DFT results

HSE06 + spin-orbit coupling run on AuBiOS (space group C2/m), holes in the valence band finished: Seebeck coefficient at 900 K (doping 1e+18 per cm³) = 49 μV/K, Seebeck coefficient at 900 K (doping 1e+19 per cm³) = 82 μV/K, Seebeck coefficient at 900 K (doping 1e+20 per cm³) = 169 μV/K, Seebeck coefficient at 900 K (doping 1e+21 per cm³) = 69 μV/K